Simulation summary

Within Boltzmann equation in r2SCAN+U, nickel stannate in R-3 (remark: without scattering by spins) is found to have a lattice thermal conductivity anisotropy κ_max/κ_min at 300 K (r2SCAN+U, BTE) of 1.06, a κ_lat along the lowest-conductivity axis (T = 300 K, BTE, r²SCAN+U) of 13.69 W/mK and a κl,avg at T = 300 K from r²SCAN+U of 14.0 W/mK.